Calculated properties

Crystal, Space group, Case, Theory, Remark, Result
tetragonal Mn3N2, P4/mmm, -, PBEsol+DMFT, -, largest lasting moment of a d shell in the paramagnet 4.179 μB; largest instantaneous moment of a d shell 4.287 μB
Ga3N2P, Imm2, "(100) surface, 8.5 Å film", BEEF-vdW, doubtful: it includes the strain energy of another functional's geometry, surface energy 0.97 J/m²
rhombohedral AsScSeY, R3m, "neutral Se vacancy (V_{Se}), 52-atom supercell, elemental reference states", PET-OMat-S (machine-learned potential), -, formation energy 4.21 eV
tetragonal AgAlHg2Te4, I-42m, -, GAM, -, calculated gap between filled and empty levels 0.026 eV
monoclinic Te4Ti3 (110) surface, C2/m, 7.1 Å thick, MACE-MPA-0 (machine-learned potential), -, surface energy 0.57 J/m²
tetragonal CLaSi2V2, P4/mmm, "neutral Si self-interstitial (Si_{i}), 24-atom host supercell", PBEsol, -, density of states within about 0.4 eV of the Fermi level 0.646 states/eV per atom
rhombohedral BeS2Se2Zn3 (11-20) surface, R3m, 9.5 Å thick, SevenNet-0 (machine-learned potential), -, surface energy 0.38 J/m²
monoclinic Ag2Al2S3Se, C2, -, WC, -, mean electron effective mass 0.19 electron masses
monoclinic Ca2Ni3O8 (110) surface, C2/m, 15.0 Å thick, LDA, -, ionization potential 5.37 eV
SrFeO6I, P312, "Te substituting for I, 1 in 6", PBEsol, not the ground state, net spin moment of the cell 25 μB; largest spin moment on one atom 3.866 μB
L21 AlCo2Ta, -, -, LDA, doubtful, spin polarisation near the Fermi level -4.35 %
monoclinic AgHgLiSe4Si, Pc, -, PET-MAD-S 1.6 (machine-learned potential), -, shear modulus (Hill average) 13.35 GPa; Young's modulus (Hill average) 36.10 GPa; highest zone-centre vibration of the computed cell 419.2 cm⁻¹; energy of mixing from Li2HgSiSe4 and Ag2HgSiSe4 in the Pmn21 structure 1.054 meV/atom; Poisson's ratio (Hill average) 0.352; longitudinal speed of sound in a polycrystal 3.273 km/s
tetragonal GeZr2 (001) surface, P4/nmm, 7.7 Å thick, PBEsol, -, surface energy 1.94 J/m²
hexagonal C2GeHf4P, P-6m2, -, PBEsol, -, volume 15.2 Å³ per atom
monoclinic Cd2Rb2SSe2, C2/m, "neutral Cd vacancy (V_{Cd}), 28-atom supercell, elemental reference states", r²SCAN, -, formation energy 3.54 eV
orthorhombic GaLa2Rh4Sn3, C222, "substitutional As impurity at the Sn site (As_{Sn}) (4-fold site), 1 out of 9", optB88-vdW, doubtful: it includes the strain energy of another functional's geometry, substitution energy -1.09 eV
ZrTi2Se6, -, "neutral Se vacancy (next to 1 Ti and 2 Zr) in a sheet, 27-atom cell", HSE06, -, ionization potential 4.98 eV
YPt3P, Pm, "neutral Pt vacancy (12-fold site), 30-atom cell", r²SCAN, -, density of states within about 0.4 eV of the Fermi level 0.481 states/eV per atom
Nb2MoVS8, P-6m2, "Se substituting for S (site 2 of 4), 1 in 24", PBEsol+DMFT, -, largest lasting moment of a d shell in the paramagnet 0.565 μB; largest instantaneous moment of a d shell 1.841 μB
monoclinic CaK2S4Sn2, C2/m, -, PBEsol, -, formation energy -1.12 eV per atom
CdZnSSe, No. 25, "boron-on-zinc substitution (site 2 of 3), 1 in every 6 substituted", HSE06, doubtful: it includes the strain energy of another functional's geometry, substitution energy 3.51 eV
orthorhombic Ge3MoNi2 (010) surface, Pmc21, 8.8 Å thick, PET-OMat-S (machine-learned potential), -, surface energy 2.05 J/m²
monoclinic Ca2EuPb3Sn, C2/c, -, MACE-MPA-0 (machine-learned potential), -, highest zone-centre vibration of the computed cell 157.9 cm⁻¹; energy of mixing from EuCa2Sn4 and EuCa2Pb4 in the Immm structure 1.157 meV/atom
SiSb2Te4, R-3m, "sheet, 1 layer", rev-vdW-DF2, -, mean electron effective mass 0.09 electron masses
stannite CdCu2S4Sn, I-42m, "substitutional Ti impurity at the Cd site (Ti_{Cd}), 1 out of 4", PBEsol, doubtful, net spin moment of the cell 0.296 μB; largest spin moment on one atom 0.124 μB
tetragonal Hf4Rh5Sc (101) surface, P4/mmm, 9.5 Å thick, PBEsol, -, work function 3.90 eV
trigonal Br6Ca2Pb, P-31m, -, HSE06, -, volume 34.7 Å³ per atom
orthorhombic Cu3Ga2Y, Cmmm, "neutral Y vacancy (V_{Y}), 36-atom host supercell", r²SCAN, -, mean outward shift of the defect site's first shell of neighbours -0.046 Å; largest shift of a host atom 0.241 Å
NaCl-type CHf, -, "substitutional Rh impurity at the Hf site (Rh_{Hf}), 1 out of 16", PET-OMat-S (machine-learned potential), -, substitution energy 4.19 eV
tetragonal Al3GaIn2Sb6, P-4m2, "neutral interstitial F (F_{i}), 24-atom supercell, elemental reference states", SevenNet-0 (machine-learned potential), -, formation energy -2.97 eV
trigonal Cs3K2RbSb2 (11-20) surface, P3m1, 6.1 Å thick, PET-MAD-S 1.6+D3(BJ) (machine-learned potential), -, surface energy 0.24 J/m²
La3CuSnS7, P63, "As substituting for S (site 3 of 3), 1 in 28", LDA, -, net spin moment of the cell 1 μB; largest spin moment on one atom 0.448 μB